Calculated properties

Crystal & Space group & Method & Remark & Result \\
\hline
Bi$_{3}$CaMg$_{5}$ & P2/m & r2SCAN meta-GGA & - & magnetic moment 0.00 μB per atom \\
Al$_{3}$Li$_{3}$MnO$_{7}$ & R3m & r²SCAN+U & - & density 3.73 g/cm³; decomposition energy ΔE$_{d}$ (compound minus competing phases) 49 meV atom⁻¹ \\
NaNbO$_{3}$ & C2/c & DD-r²SCANH with spin-orbit coupling & - & excess of the smallest direct bandgap over the fundamental bandgap at the DD-r2SCANH level 0.02 eV \\
As$_{2}$Ba$_{2}$Mn$_{2}$Te$_{2}$Zn & P-4m2 & r²SCAN+rVV10 & - & rigidity modulus 26 GPa; Young's modulus E 65 GPa \\
Cr$_{5}$Ge & P4$_{2}$/mmc & r2SCAN meta-GGA & - & maximum local magnetic moment 1.81 Bohr magnetons; saturation magnetisation μ_0M_s 0.00 T; magnitude of the spin polarization at the Fermi level 0.00 %; FM stabilisation energy against the most favourable competing order -24 meV per magnetic atom \\
Mg$_{3}$O$_{5}$Ru & Cmcm & r2SCAN meta-GGA & the magnetic order is undecided & maximum local magnetic moment 1.15 Bohr magnetons; saturation magnetisation μ_0M_s 0.00 T; FM stabilisation energy against the most favourable competing order -0.9 meV per magnetic atom \\
GeOSn & P2$_{1}$/m & r²SCAN+rVV10 & - & magnetic moment 0.00 μB per atom \\
NiPdSi & P4/nmm & r2SCAN meta-GGA & - & density 7.79 g/cm³; decomposition energy ΔE$_{d}$ (compound minus competing phases) 164 meV atom⁻¹; cohesive energy (E$_{coh}$) 4.96 eV per atom; N(E$_{F}$) 0.41 per eV per atom \\
BaCu$_{2}$GeMn & P4/nmm & r2SCAN meta-GGA & - & rigidity modulus 31 GPa; Young's modulus E 79 GPa \\
Fe6InSn & P-6m2 & r2SCAN meta-GGA & - & formation energy per atom 0.07 eV per atom \\
ZnB4Sb3 & P1 & r²SCAN+rVV10 & - & formation energy per atom 0.02 eV per atom \\
HfTi5N4 & C2/m & r2SCAN meta-GGA & - & rigidity modulus 126 GPa; Young's modulus E 315 GPa \\